* gallium phosphide, Au on the Ga site, charge +1, spin 3/2, about Td symmetry, nucleus: P with 3 Ga at 2.36 to 2.37 Å and 1 Au at 2.42 Å, 2.42 Å from the atom with the most spin, mean of 4 alike: DD-PBE0 on HSE06 geometries (remark: the ground state is unsure; the isotropic part lacks core polarization) ³¹P Fermi contact hyperfine constant 37.1 MHz, dipolar ³¹P hyperfine coupling T (A∥ = A<sub>iso</sub> + 2T) 28.7 MHz
* indium phosphide, complex formed by C on the P site and C on the P site, charge +1, spin 1/2, about Cs symmetry, nucleus: P with 4 In at 2.54 to 2.61 Å, 4.88 Å from the atom with the most spin, mean of 2 alike: r²SCAN on HSE06 geometries (remark: this charge is never the stable one; the isotropic part lacks core polarization) ³¹P Fermi contact hyperfine constant 88.3 MHz, dipolar ³¹P hyperfine coupling T (A∥ = A<sub>iso</sub> + 2T) 9.15 MHz